Calculated properties

DFT-PBE gives CuPt-ordered GaInP2 a volume of 23.7 Å³/atom.
PET-OMAD-S (machine-learned potential) gives orthorhombic In2AlP3 (indium aluminum phosphide) in Imm2 (remark: without LO-TO splitting) a highest-frequency Γ mode without LO–TO splitting of 412 1/cm.
SCAN predicts that cubic ZrPtGe (zirconium platinum germanide) in F-43m has an E_f of -1.34 eV/atom.
DFT-PBEsol gives cubic scandium bromide in Pm-3m (remark: doubtful) an electron effective mass m* of 0.65 m0.
DFT-PBEsol predicts that CaNi2Si2 in I4/mmm has an E_f of -0.69 eV/atom.
MACE-MPA-0 (machine-learned potential) gives trigonal Zr2HfN3 (zirconium hafnium nitride) in P-3m1 a single-crystal elastic constant C44 of 152.1 GPa, a Poisson's ratio (Voigt–Reuss–Hill average) of 0.286, a polycrystalline longitudinal sound velocity of 6.824 km s⁻¹, a S-wave velocity of the polycrystalline material of 3.738 km s⁻¹ and a θD from elastic constants of 541.2 K.
PET-OMAD-S (machine-learned potential) gives WC-type molybdenum monocarbide a VRH shear modulus G of 212.2 GPa, an E_Hill of 522.5 GPa, a single-crystal elastic constant C11 of 560.5 GPa, a single-crystal elastic constant C12 of 168.4 GPa, a single-crystal elastic constant C13 of 181.0 GPa and a single-crystal elastic constant C33 of 760.9 GPa.
DFT-PBEsol predicts that zinc blende aluminum arsenide in F-43m (uniaxially strained by +2.25% along [111]) has a polycrystalline longitudinal sound velocity of 5.751 km s⁻¹, a S-wave velocity of the polycrystalline material of 3.286 km s⁻¹ and a θD from elastic constants of 381.2 K. In the lab, unstrained AlAs (F-43m) shows a longitudinal speed of sound of 5.7 km/s (approximate, derived from GaAs/AlAs superlattice line frequencies with elastic model, along growth axis, Raman folded acoustic phonons). In the lab, unstrained AlAs (cubic, F-43m) shows a Debye temperature of 417 K (300 K).